Crystal, Space group, System, Method, Remark, Top optical phonon [cm-1]
GaLiPtZr, "F4̄3m, cubic", (001) in-plane biaxial strain of +1.5%, DFT (PBEsol), without LO-TO splitting, 385
Hf2Se3Te, P3m1, -2.25% uniaxial strain along [1-100], r2SCAN+D3(BJ), without LO-TO splitting, 228
HgTe₅Zn₄, "I4̄m2, tetragonal", pressurized to 6 GPa, r2SCAN meta-GGA, without LO-TO splitting, 218
GaInLi₂S₄, "I4̄, tetragonal", -, HSE06 hybrid DFT, without LO-TO splitting, 378
C₅Si₂Ta₂Ti, "P3m1, trigonal", (112̄0) in-plane biaxial strain of -3%, r2SCAN meta-GGA, without LO-TO splitting, 821
Lu2SbTe, P4/mmm, -, DFT (PBEsol), without LO-TO splitting, 160
AgAsMgS₄, "I4̄, tetragonal", -, DFT (PBEsol), without LO-TO splitting, 389
BIn₃N₃P, "P3m1, trigonal", -, PET-OMat-S (machine-learned potential), without LO-TO splitting, 911
BeTe₂Zn, "P4̄m2, tetragonal", "+1.5% strain along [001], no Poisson relaxation", DFT (PBEsol), without LO-TO splitting, 471
Al₃O₆Y, "R3, rhombohedral", "+2.25% strain along [0001], no Poisson relaxation", DFT (PBEsol), without LO-TO splitting, 721
HfO₆Pb₂Ti, "P4mm, tetragonal", -, DFT (PBEsol), without LO-TO splitting, 775
1T-titanium disulfide, "P3̄m1, trigonal", -, DFT-LDA, without LO-TO splitting, 385
Co₄MoTi₅, "P4/mmm, tetragonal", (110) in-plane biaxial strain of +1.5%, MACE-MPA-0 (machine-learned potential), without LO-TO splitting, 305
ClFILa, "R3m, rhombohedral", (0001) in-plane biaxial strain of -0.75%, rVV10, without LO-TO splitting, 311
WNi, Cmcm, -, EAM (force field), without LO-TO splitting, 265
LaBrClI, Pm, -, SevenNet-l3i5 (machine-learned potential), without LO-TO splitting, 194
BiCdPSi, "I2₁2₁2₁, orthorhombic", "+2.4% strain along [010], no Poisson relaxation", DFT (PBEsol), without LO-TO splitting, 401
Ge₂Mo₂NbZr, "P4mm, tetragonal", -, DFT (PBEsol), without LO-TO splitting, 270
Cs₂Se₄TaTl, "I4̄2m, tetragonal", -, DFT (PBEsol), without LO-TO splitting, 274
CuRh₂Y₂, "Immm, orthorhombic", -, HSEsol, without LO-TO splitting, 228
O₆PbSeSr, "P312, trigonal", -, DFT (PBEsol), without LO-TO splitting, 649
Pb3HgTe4, Pm, -, r2SCAN meta-GGA, without LO-TO splitting, 130
Ni3Sn, Pm-3m, on the lattice of Ni3Ga, r2SCAN meta-GGA, without LO-TO splitting, 340
chalcopyrite zinc tin arsenide, -, -, r2SCAN meta-GGA, without LO-TO splitting, 236
NbO₂Sc₆Ta, "Fm3̄m, cubic", -, DFT (PBEsol), without LO-TO splitting, 421
SnPAsO6, P312, on the lattice of SnVAsO6, HSE06 hybrid DFT, without LO-TO splitting, 880
FeGa₂Si, "P6₃/mmc, hexagonal", (0001) in-plane biaxial strain of -3.6%, HISS, without LO-TO splitting, 479
OSe₃Te, "P1, triclinic", "(010) biaxial strain, ε∥ = +2%, ε⊥ = 0", HSE06 hybrid DFT, without LO-TO splitting, 763
MgZn3Se4, P-43m, -, DFT (PBEsol), without LO-TO splitting, 299
Pd₃Rh₂, "I4/mmm, tetragonal", using the Rh₂Ni₃ cell parameters, DFT (PBEsol), without LO-TO splitting, 346
AsCa₂Cu₂Sb, "P6̄m2, hexagonal", (101̄0) in-plane biaxial strain of +2.4%, r2SCAN meta-GGA, without LO-TO splitting, 231
Al₃GaIn₂P₆, "C222, orthorhombic", -, PET-MAD-S 1.6 (machine-learned potential), without LO-TO splitting, 427